According to DFT (r2SCAN), F₆HgPdTl₂ (Fm-3m, cubic) has an average spin moment m_s per Pd site including the moments it induces of 2 μB.

At the DFT (r2SCAN) level, La4Pt3Si (Pmm2) shows an interband ε_2 at 0.5 eV of 42, an interband ε_2 at 0.75 eV of 33, an interband ε_2 at 1 eV of 28, an interband ε_2 at 1.25 eV of 25, an interband ε_2 at 1.5 eV of 22 and an interband ε_2 at 2 eV of 14.